DFT results

## o-HfO2 (space group Pca21), substitutional C impurity at the O site complexed with the H interstitial, in its lowest form at each charge
r2SCAN results
remark: not checked against measurements
defect relaxation volume in charge state +1 at EF = E_VBM: 6.4 Å³
trace of the relaxation volume tensor for q = +1, EF at the CBM: 8.2 Å³
dE_f/dε_∥ ((001) biaxial strain, tension positive, charge state +1, EF = E_VBM): -91 meV/%
rate of change of formation energy with axial tensile strain, stress applied along [100] only, charge +1, electron chemical potential at the valence band maximum: 12 meV/%